| Compound | Space group | Functional | Root-mean-square Fermi speed ⟨v_F²⟩^(1/2) [10⁵ m/s] | Drude plasma frequency for E ∥ a [eV] | Drude plasma frequency for E ∥ b [eV] | Plasma frequency for light polarized along c [eV] |
|---|---|---|---|---|---|---|
| cubic TaW3 | Fm-3m | r²SCAN | 8.44 | 6.94 | 6.94 | 6.94 |
| tetragonal Ba4Nb3O10 | I4/mmm | r²SCAN | 5.05 | 4.05 | 4.05 | 1.50 |
| monoclinic Ag3LiMg | P21/m | r²SCAN | 10.77 | 6.91 | 7.55 | 6.50 |
| tetragonal Rh2SiTi | I4/mmm | r²SCAN | 4.11 | 1.95 | 1.95 | 4.60 |
| orthorhombic C2Hf3O | Immm | r²SCAN | 8.63 | 6.41 | 7.13 | 4.69 |
| CaMg2Au4 | I4/mmm | r²SCAN | 8.76 | 5.59 | 5.59 | 5.14 |
| cubic AlCu | Pm-3m | r²SCAN | 9.93 | 7.30 | 7.30 | 7.30 |
| SrPdAl4 | Pmma | r²SCAN | 5.43 | 2.72 | 3.42 | 3.60 |